{"compound": "amorphous InGaZnO4 of low density (5.24 g/cm³)", "system": "Ga atom (bonded to 5 O; 3.30 Å from the defect) at interstitial H (charge -1; as H on metal; nearest metals Ga at 1.6 Å, Zn at 1.8 Å, Ga at 3.0 Å, Zn at 3.2 Å and Ga at 3.3 Å)", "method": "r2SCAN", "remark": "not checked against measurements; a learned potential made the glass; usually not the lowest form at this charge; without the cell's charged background, about 0.2 eV higher per unit of positive charge; with the core hole its sign may differ", "initial-state Ga 1s core-level shift (CLS) from the mean Ga binding energy in the defect-free film [eV]": -0.60, "Ga 1s binding energy shift without final-state effects, relative to the same atom in the absence of the defect [eV]": -0.03}